DFT results

When a substrate-free ZrO2 film 6 cation layers thick, cut parallel to the (101) plane of the tetragonal P42/nmc crystal (indexed using lattice parameters 3.6, 3.6 and 5.2 Å, nothing adsorbed, 1 Zn-for-Zr substitution(s) with 1 O vacancy per 45 Å² cell, dopants at the film center) is calculated with PBEsol on r²SCAN+rVV10 geometries (remark: not checked against measurements; the doped film is only metastable; includes a rearrangement of a face), the solution energy for uptake of wurtzite ZnO and release of monoclinic ZrO2 is 1.636 eV per Zn and the absolute difference in vacuum-level step between the doped and undoped films is 0.26 eV.